Calculated properties

rev-vdW-DF2//r²SCAN+rVV10 gives the reaction Zn* + F* + HCOOH(g) → Zn(HCOO)* + HF(g) at the added Zn atom (originally bonded to 5 F) on ZnF2(110) plus one ZnF2 unit (simulation cell with a 1.65 nm² cross-section parallel to the surface) (remark: not checked against measurements) a reaction energy for uptake of the ligand of -0.58 eV. optB86b-vdW on r²SCAN geometries gives a silicon dopant on a tantalum site in tantalum nitride in No. 189 (lowest-energy inequivalent site) (remark: not checked against measurements; may not be converged with the cell's size) a Si impurity formation energy, referenced to bulk Si and bulk Ta of 2.65 eV.